At the r2SCAN+U, Reuss's bound at 300 K level, A-site-ordered perovskite YCu₃Cr₄O₁₂ shows a bulk modulus at 300 K (Reuss average, r2SCAN+U) of 221.3 GPa.
At the r2SCAN+U, Reuss's bound at 300 K level, NiGeO₃ [R3̄, no. 148] shows a bulk modulus at 300 K (Reuss average, r2SCAN+U) of 204.4 GPa.
According to r2SCAN+U, Reuss's bound at 300 K, MgVO3 [Cmcm] has a bulk modulus at 300 K (Reuss average, r2SCAN+U) of 116.5 GPa.
At the r2SCAN+U, Reuss's bound at 300 K level, Mg2NiO3 [C2/m] shows a bulk modulus at 300 K (Reuss average, r2SCAN+U) of 171.7 GPa.
At the r2SCAN+U, Reuss's bound at 300 K level, Bi₂FeGaO₆ [R3, no. 146] shows a bulk modulus at 300 K (Reuss average, r2SCAN+U) of 99.7 GPa.
According to r2SCAN+U, Reuss's bound at 300 K, BaNd₂NiO₅ [Immm, no. 71] has a bulk modulus at 300 K (Reuss average, r2SCAN+U) of 125.1 GPa.
According to r2SCAN+U, Reuss's bound at 300 K, Ni₂IO₆ [C2, no. 5] has a bulk modulus at 300 K (Reuss average, r2SCAN+U) of 130.3 GPa.
According to r2SCAN+U+rVV10, Reuss's bound at 300 K, Cu₃MgV₄O₁₄ [P1, no. 1] has a bulk modulus at 300 K (Reuss average, r2SCAN+U) of 57.1 GPa.
According to r2SCAN+U, Reuss's bound at 300 K, cubic NiO has a bulk modulus at 300 K (Reuss average, r2SCAN+U) of 202.5 GPa. As measured, NiO (Fm-3m) has a bulk modulus of 191 GPa.
At the r2SCAN+U, Reuss's bound at 300 K level, MnSc₂O₄ [Fd3̄m, no. 227] shows a bulk modulus at 300 K (Reuss average, r2SCAN+U) of 152.3 GPa.
According to r2SCAN+U, Reuss's bound at 300 K, spinel CoMn₂O₄ has a bulk modulus at 300 K (Reuss average, r2SCAN+U) of 144.3 GPa.